Calculated properties

* perovskite bismuth indate [#33]: r²SCAN computed minimum direct energy gap 3.58 eV
* monoclinic P2IBrCl6 [#8]: r²SCAN+D4 net spin moment 0.00 Bohr magnetons per atom
* BaNiN [Pnma]: r²SCAN net spin moment 0.00 Bohr magnetons per atom
* orthorhombic SrCaPd [#62]: HSE computed bandgap 0.00 eV
* tetragonal Sr2FeSnO6 [#87]: r²SCAN+U density ρ 5.96 g/cm3, energy relative to competing phases 52 meV/atom, electronic density of states at the Fermi level N(E_F) 0.03 per eV per atom
* orthorhombic LaPtIn2 [#63]: r²SCAN net spin moment 0.00 Bohr magnetons per atom
* cubic KPdF3 [#221], transition: Néel: r²SCAN linear response, mean field mean-field Néel temperature T_N from linear-response theory 1102 K
* ZrCo2B [R-3m]: GGA-PBE bulk modulus 179 GPa
* orthorhombic LaRe4Si2 [#65]: r²SCAN rigidity modulus 123 GPa, E-modulus 299 GPa
* Cr4NiB4H [Imm2]: r²SCAN density ρ 6.39 g/cm3, E_coh 4.87 eV per atom, electronic density of states at the Fermi level N(E_F) 0.44 per eV per atom
* orthorhombic TaI4Br [#59]: r²SCAN+D4 net spin moment 0.00 Bohr magnetons per atom
* AlF3 [I4/mcm]: r²SCAN density ρ 3.07 g/cm3, energy relative to competing phases 6 meV/atom, E_coh 5.42 eV per atom; vs experiment: AlF3 (R-3c): cohesive energy = 2067.5 kJ/mol (298 K, standard enthalpy of atomisation); AlF3 (trigonal, R-3c): density = 3.1 g/cm³